DFT results

W3VS8 (space group P-6m2), on the lattice of W3VSe8 by r2SCAN+rVV10 → computed E_g 0.00 eV
P2Te2S (space group R-3m, rhombohedral) by r2SCAN+D3(BJ) → computed E_g 0.46 eV